Calculated properties

| Formula | Symmetry | System | Method | Remark | Result |
|---|---|---|---|---|---|
| bare (111)-oriented platinum surface | - | N atom (in C2H6N; bonded to 2 C, and to 2 Pt of the surface) of the adsorbed product of the step Hf(NMe2)4 → Hf(NMe2)3* + NMe2*, coverage 0.94 per nm² | RPBE ΔSCF on r²SCAN+rVV10 geometries | not checked against measurements; the program warned about the relaxation's electronic state; the product may have lower forms | BE(N 1s) + Φ(adsorbate-free surface) − BE(N 1s, N bonded to 2 C and Hf in Hf(NMe2)4 gas) 1.27 eV |
| sapphire (alumina) | - | As(Al), net spin 1 μB at charge -1 and 0 μB at charge -2 | HISS | such barriers missed their lab check, and real ones can be far lower | classical electron capture barrier at charge -1 from the configuration coordinate diagram 0.17 eV; Marcus barrier for electron capture in charge state -1 0.08 eV |
| AbC CaB-stacked PtSSe on PtSe₂, with PtSSe ordered Se-Pt-S from the bottom | - | sites lettered from the bottom, anions in capitals, strained to a common lattice | rev-vdW-DF2 | not checked against measurements; sensitive to the choice of valence shells | total energy referenced to the AbC AbC stacking order 113.45 meV per unit cell; interlayer spacing d (between the facing atomic planes) 3.712 Å |
| SiBr4 adsorbed on bare monoclinic HfO2(-111) | - | coverage 0.76 per nm², intact | RPBE-D3//r²SCAN+rVV10 | not checked against measurements; at best metastable, as a reacted form is lower in r2SCAN+rVV10; a bond of the surface opens | binding energy to the surface (negative if bound) -0.80 eV |
| reaction TaCp(CO)4* + H* → Ta(CO)4* + CpH* on N-terminated ε-TaN(10-11) | - | - | rev-vdW-DF2 | this method missed its lab check; only an estimate, as no saddle converged | ETS − EIS, with the reactants adsorbed separately as the initial state 0.86 eV |
| self-standing TiO₂(210) film of 4 cationic layers derived from the bulk brookite structure | - | indexed on a 9.2 × 5.4 × 5.1 Å cell, with 4 H2O taken up on each face per 73 Å² cell | r²SCAN+rVV10 | not checked against measurements; sensitive to the arrangement of H | interlayer separation Δz between cation planes 1 and 2 (plane 1 on the higher-vacuum-level side) 3.511 Å; interlayer separation Δz between cation planes 2 and 3 (plane 1 on the higher-vacuum-level side) 3.498 Å; interlayer separation Δz between cation planes 3 and 4 (plane 1 on the higher-vacuum-level side) 3.510 Å |
| polar orthorhombic (Pca21) Hf0.5Zr0.5O2 with Be on 3.12% of the cation sites and compensating vacancies on 1.56% of the O sites | - | (111) film at +2% biaxial strain, one quasi-random Zr16Hf15BeO63 cell, uniform polarization reversal with oxygen crossing the cation planes, through Pbcm | r²SCAN+rVV10 | - | mean anion displacement relative to the cations 0.837 Å; effective anion charge averaged over the switching path -1.95 e |
| gaseous Fe(acac) | - | name: (acetylacetonato)iron | G0W0@ωB97X-D3(BJ)//ωB97X-D3(BJ) | not checked against measurements; a ground state's spin is unsure | IE of occupied level 1, numbered from the top with degenerate levels merged 6.7 eV; IE of occupied level 2, numbered from the top with degenerate levels merged 8.6 eV; IE of occupied level 3, numbered from the top with degenerate levels merged 9.0 eV; IE of occupied level 4, numbered from the top with degenerate levels merged 9.7 eV; IE of occupied level 5, numbered from the top with degenerate levels merged 10.2 eV; IE of occupied level 6, numbered from the top with degenerate levels merged 11.3 eV |
| bare a-InGaZnO₄ | - | reaction ZrCl4 → ZrCl3* + Cl* (dissociative adsorption), 1.16 nm² cell | RPBE//r²SCAN+rVV10 | r2SCAN+rVV10 missed its lab check on barriers; one patch of a glass that a learned potential made | E_act (adsorbed reactants → TS) 0.43 eV; ETS relative to the separated reactants -1.09 eV; reverse activation energy 0.02 eV |
| nickel monoaluminide (NiAl) | Pm3̄m | in tension along [221], other stresses relaxed | r2SCAN meta-GGA | past the first instability in r2SCAN | length of the most stretched Ni–Al bond at 10% tensile strain 2.689 Å; length of the most stretched Ni–Al bond at 12.5% tensile strain 2.746 Å; length of the most stretched Ni–Al bond at 15% tensile strain 2.805 Å; length of the most stretched Ni–Al bond at 17.5% tensile strain 2.864 Å; length of the most stretched Ni–Al bond at 20% tensile strain 2.926 Å; length of the most stretched Ni–Al bond at 22.5% tensile strain 2.988 Å |
| amorphous indium-zinc oxide (2:1 In:Zn) | - | In atom (bonded to 5 O; 3.66 Å from the defect) at two interstitial H from a split H2 (charge 0; as one H on metal and a hydroxyl; the metals nearest to either H are Zn at 1.6 Å, Zn at 1.7 Å, In at 2.6 Å, Zn at 2.6 Å and In at 2.6 Å) | r2SCAN meta-GGA | such values missed their lab check, which had only other elements; a learned potential made the glass | C_Q (e²qQ/h) of ¹¹⁵In -182 MHz; η (EFG) 0.52 |
| RhAl | Pm-3m | Mn migration by the vacancy mechanism, on Rh's site, paired with a vacancy of Rh | r2SCAN meta-GGA | this method missed its lab check; an upper bound | Ea for diffusion at constant cv 3.48 eV |